First-principles data

We ran Boltzmann transport at a constant relaxation time (r2SCAN's bands fitted to HSE06's, with spin-orbit coupling) on cubic PtAs2 (space group Pa-3) and found that its inertial (conductivity) effective mass at 10²¹ holes/cm³ and 600 K is 0.30 mₑ, its p-type Seebeck coefficient S (CRTA, p = 10²¹ cm⁻³, T = 600 K) is 89 μV K⁻¹, its ratio of the maximum n-type power factor along the best axis to the worst-axis power factor at the same carrier concentration and 600 K is 1.0, its p-type PF_best/PF_worst at 600 K and the optimal doping for the best axis is 1.0, its Fermi surface complexity factor at an electron concentration of 10²¹ cm⁻³ and 600 K is 5.1 and its complexity factor Nv*K* for p-type doping of 10²¹ carriers/cm³ at 600 K is 11.7.
We ran Boltzmann transport at a constant relaxation time (r2SCAN's bands fitted to HSE06's, with spin-orbit coupling) on SrO2 (space group Pna21) and found that its inertial (conductivity) effective mass at 10²¹ holes/cm³ and 600 K is 6.87 mₑ, its p-type Seebeck coefficient S (CRTA, p = 10²¹ cm⁻³, T = 600 K) is 240 μV K⁻¹, its ratio of the maximum n-type power factor along the best axis to the worst-axis power factor at the same carrier concentration and 600 K is 32.3, its p-type PF_best/PF_worst at 600 K and the optimal doping for the best axis is 8.1, its Fermi surface complexity factor at an electron concentration of 10²¹ cm⁻³ and 600 K is 5.0 and its complexity factor Nv*K* for p-type doping of 10²¹ carriers/cm³ at 600 K is 1.0.
We ran Boltzmann transport at a constant relaxation time (r2SCAN's bands fitted to HSE06's, with spin-orbit coupling) on hexagonal Li3N (space group P6/mmm) and found that its inertial (conductivity) effective mass at 10²¹ holes/cm³ and 600 K is 1.48 mₑ, its p-type Seebeck coefficient S (CRTA, p = 10²¹ cm⁻³, T = 600 K) is 148 μV K⁻¹, its ratio of the maximum n-type power factor along the best axis to the worst-axis power factor at the same carrier concentration and 600 K is 1.4, its p-type PF_best/PF_worst at 600 K and the optimal doping for the best axis is 9.5, its Fermi surface complexity factor at an electron concentration of 10²¹ cm⁻³ and 600 K is 3.8 and its complexity factor Nv*K* for p-type doping of 10²¹ carriers/cm³ at 600 K is 2.9.